DFT results

MACE-MPA-0 (machine-learned potential) predicts that Fe3C2 in I4/mmm (+1.5% biaxial strain in the (001) plane, other dimensions held) has a strain energy per atom of 5.637 meV per atom and an avg. in-plane stress (+ = tension) of 6.362 GPa.